Simulation summary

When SnCsH2Br [Cm, No. 8] is calculated with HISS, the theoretical lowest direct bandgap is 3.168 eV, the directionally averaged hole effective mass (harmonic mean) is 0.761 m_e, the arithmetic mean of the Voigt and Reuss shear moduli is 3.90 GPa, the E_VRH is 10.31 GPa, the polycrystalline Poisson's ratio ν (Hill average) is 0.322 and the aggregate compressional wave velocity VP is 2.003 km s⁻¹.

When PbRuTaLi [F-43m, No. 216] is calculated with PET-OMat-S (machine-learned potential), the B0 is 147 GPa.

We ran LDA on Sc2GeSe [R-3m, No. 166] (+1.12% [0001]/[1-100] shear strain) and found that its softest optical mode frequency at q = 0 (negative if unstable) is 160.2 cm^-1.

When CdI2-type silicon disulfide is calculated with HSE06+D3(BJ), the theoretical E_gap is 2.24 eV.

When Cu2LuLaO2Te2 [P4mm, No. 99] is calculated with B1WC, the theoretical lowest direct bandgap is 2.281 eV.

We ran HSE06 on BiAgSeF2 [Cmcm, No. 63] and found that its theoretical E_gap is 2.78 eV.

When In3AlAs3Sb [R3m] is calculated with PBEsol, the elastic tensor component C44 is 23.51 GPa, the polycrystalline Poisson's ratio ν (Hill average) is 0.293, the theoretical Vickers hardness (Hv, empirical model) is 3.924 GPa, the aggregate compressional wave velocity VP is 4.111 km s⁻¹, the S-wave velocity of the polycrystalline material is 2.223 km s⁻¹ and the Debye temperature ΘD from the average sound velocity is 242.3 K.

When InAl5As3Bi3 [P3m1] is calculated with rMGGAC, the theoretical lowest direct bandgap is 0.649 eV.

We ran r2SCAN on AlWNb6 [Cmmm, No. 65] and found that its cell volume per atom is 17.4 A^3/atom.

We ran r2SCAN on FeZrCa2O6 [Fm-3m, No. 225] and found that its cell volume per atom is 12.2 A^3/atom.

When Al3AuNi4 [P4/mmm, No. 123] is calculated with PBEsol, the enthalpy of formation is -0.51 eV/atom.

We ran mTASK on AuTi2 [I4/mcm, No. 140] and found that its mean density of states in a window of roughly ±0.2 eV centred on EF is 1.179 states/eV per atom.

When PbCd2MgSSe3 [Pm, No. 6] is calculated with PBEsol, the electron effective mass is 0.24 m_e.

When In2Ag2MgLa [P-3m1, No. 164] is calculated with PBEsol, the enthalpy of formation is -0.34 eV/atom.

We ran r²SCAN+SOC on Au2Ni4MnMgN2 [I4/mmm, No. 139] (remark: not the ground state) and found that its net spin moment is 0.37 μ_B/atom.

When Mg3SSe2 [Immm, No. 71] is calculated with DSH, the theoretical lowest direct bandgap is 3.268 eV.

We ran BEEF-vdW on PtN2O2 [R-3m, No. 166] ((0001) in-plane biaxial strain of +1.5%) and found that its strain energy per atom is 3.987 meV atom⁻¹ and its avg. in-plane stress (+ = tension) is 3.010 GPa.

We ran HISS on In2NiAg3 [Pm, No. 6] (remark: doubtful: it relaxed to a cell whose proportions differ from the given one's by over 8%) and found that its cell volume per atom is 17.5 A^3/atom.

When VMg2I6 [P-31m, No. 162] is calculated with r²SCAN+D3(BJ), the cell volume per atom is 33.6 A^3/atom.

When AlAu [P213, No. 198] (in the unit cell of PdAl) is calculated with OFR2, the mean density of states in a window of roughly ±0.2 eV centred on EF is 0.184 states/eV per atom.

We ran PBEsol on Pb7Sn3 [C2/m] (+2% biaxial strain in the (001) plane, other dimensions held) and found that its mean density of states in a window of roughly ±0.2 eV centred on EF is 0.507 states/eV per atom and its avg. in-plane stress (+ = tension) is 2.107 GPa.

We ran BLYP on Cu2CdGeSeSTe2 [Cm] (remark: doubtful: it includes the strain energy of another functional's geometry) and found that its enthalpy of formation is -0.25 eV/atom.

We ran PBEsol on Hf3MgC4 [Pm-3m, No. 221] and found that its polycrystalline Poisson's ratio ν (Hill average) is 0.264, its aggregate compressional wave velocity VP is 5.922 km s⁻¹, its S-wave velocity of the polycrystalline material is 3.356 km s⁻¹ and its Debye temperature ΘD from the average sound velocity is 482.8 K.

When GaIn3P2Sb2 [C2, No. 5] is calculated with r2SCAN, the electron effective mass is 0.04 m_e.